formula	space group	case	functional	remark	result
Hf3CN2	P6322	biaxially strained by +2.4% in the (0001) plane, cell otherwise fixed	PBEsol	-	electronic density of states near the Fermi level (within about 0.4 eV) 0.294 states/eV per atom; total energy per atom referenced to zero strain 27.30 meV per atom; average in-plane normal stress (+ tensile, − compressive) 15.03 GPa
AuF2	Pbca	-	r2SCAN+rVV10	doubtful	electronic density of states near the Fermi level (within about 0.4 eV) 0.372 states/eV per atom; ω_max(Γ) of the simulation cell 500.1 cm-1
β-pyrochlore W2CsO6	-	biaxially strained by -1% in the (001) plane	PBEsol	doubtful	electronic density of states near the Fermi level (within about 0.4 eV) 0.502 states/eV per atom
MoWN2	P3m1	biaxially strained by -0.75% in the (0001) plane	r2SCAN	-	electronic density of states near the Fermi level (within about 0.4 eV) 0.390 states/eV per atom
TiTa2NbAl12	Pmmm	-	LDA	-	electronic density of states near the Fermi level (within about 0.4 eV) 0.248 states/eV per atom
Ir7Ti4Ge6	Im-3m	in the Ti4Co7Ge6 lattice	PW91	-	electronic density of states near the Fermi level (within about 0.4 eV) 0.458 states/eV per atom
NiCo4Si10	Immm	biaxially strained by +1.6% in the (001) plane	LDA	-	electronic density of states near the Fermi level (within about 0.4 eV) 0.307 states/eV per atom
Nb3TaS8	P2/m	-	PBE	-	electronic density of states near the Fermi level (within about 0.4 eV) 0.558 states/eV per atom
Ni8As6BiSb	Fmm2	-	PBE	-	electronic density of states near the Fermi level (within about 0.4 eV) 0.608 states/eV per atom
Ta2Zr3Si3	P63/mcm	-	PBE	-	electronic density of states near the Fermi level (within about 0.4 eV) 0.560 states/eV per atom
Nb3WO8	C2/m	-2.25% biaxial strain in the (001) plane	PBEsol	-	electronic density of states near the Fermi level (within about 0.4 eV) 0.418 states/eV per atom; total energy per atom referenced to zero strain 10.46 meV per atom; average in-plane normal stress (+ tensile, − compressive) -6.674 GPa
AgInSe	Pmmm	external pressure of 15 GPa	revPBE	-	electronic density of states near the Fermi level (within about 0.4 eV) 0.373 states/eV per atom
Al12W	Im-3	-	PBE	-	electronic density of states near the Fermi level (within about 0.4 eV) 0.317 states/eV per atom
WSiC2	P3m1	-	r2SCAN	-	electronic density of states near the Fermi level (within about 0.4 eV) 0.342 states/eV per atom
MoTiW2Se8	Pmm2	-	LDA	-	electronic density of states near the Fermi level (within about 0.4 eV) 0.316 states/eV per atom
Sn (tin)	C2/m	external pressure of 0.5 GPa	PBE	-	electronic density of states near the Fermi level (within about 0.4 eV) 0.508 states/eV per atom
CrMo5Zr2N8	P2/m	external pressure of 9 GPa	SCAN	-	electronic density of states near the Fermi level (within about 0.4 eV) 0.429 states/eV per atom
NiCo3Si4	P21	biaxially strained by +4.5% in the (100) plane, cell otherwise fixed	PBE	doubtful: the average over energy may be far from the value at the Fermi level itself, and can even change the other way	electronic density of states near the Fermi level (within about 0.4 eV) 0.430 states/eV per atom
SnSi5Ge5C	Pm	+2% [100] uniaxial strain	r2SCAN	-	electronic density of states near the Fermi level (within about 0.4 eV) 0.085 states/eV per atom; total energy per atom referenced to zero strain 3.527 meV per atom; applied uniaxial stress (σ > 0 for tension) 2.837 GPa
Ir3CaSrO8	R3m	-	PBE+rVV10L	doubtful: the average over energy may be far from the value at the Fermi level itself, and can even change the other way	electronic density of states near the Fermi level (within about 0.4 eV) 0.474 states/eV per atom
Nb2SSe2Te	P3m1	ordered P3m1 structure with 31% unlike-atom pairs	rev-vdW-DF2	-	electronic density of states near the Fermi level (within about 0.4 eV) 0.797 states/eV per atom; relative energy taking the P3m1 atomic ordering with 8% unlike-species pairs as zero 0.988 meV per atom
ThB12 (thorium dodecaboride)	Fm-3m	-	r2SCAN+SOC	-	electronic density of states near the Fermi level (within about 0.4 eV) 0.122 states/eV per atom
PdPt2Te3	Cmc21	-	r2SCAN+rVV10	-	electronic density of states near the Fermi level (within about 0.4 eV) 0.511 states/eV per atom
Ga6Fe6Sc	Immm	-	PBE	-	electronic density of states near the Fermi level (within about 0.4 eV) 0.499 states/eV per atom; spin polarization near the Fermi level -21.76 %; maximum site-projected spin moment 1.877 μ_B
HfTaNb4N6	Pm	-	r2SCAN	-	electronic density of states near the Fermi level (within about 0.4 eV) 0.271 states/eV per atom
TaWHf2O8	Cmmm	biaxially strained by -2% in the (001) plane	LDA	doubtful	electronic density of states near the Fermi level (within about 0.4 eV) 0.524 states/eV per atom
Zr3C2N	P-31m	-	r2SCAN+D3(BJ)-ATM	-	electronic density of states near the Fermi level (within about 0.4 eV) 0.292 states/eV per atom
Si3C2Ge	P3m1	external pressure of 3 GPa	PBEsol	-	electronic density of states near the Fermi level (within about 0.4 eV) 0.215 states/eV per atom
Ge4WPbO8	P2/m	-	PBEsol	-	electronic density of states near the Fermi level (within about 0.4 eV) 0.169 states/eV per atom
spinel cobalt orthosilicate	-	biaxially strained by +3% in the (001) plane, cell otherwise fixed	PBE	doubtful: the average over energy may be far from the value at the Fermi level itself, and can even change the other way	electronic density of states near the Fermi level (within about 0.4 eV) 0.617 states/eV per atom
Al6Zr3Hf3C10	P3m1	-	LDA	-	electronic density of states near the Fermi level (within about 0.4 eV) 0.091 states/eV per atom
V4ZnCdO8	F-43m	-	LDA	-	electronic density of states near the Fermi level (within about 0.4 eV) 0.524 states/eV per atom; spin polarization near the Fermi level 7.42 %; maximum site-projected spin moment 0.450 μ_B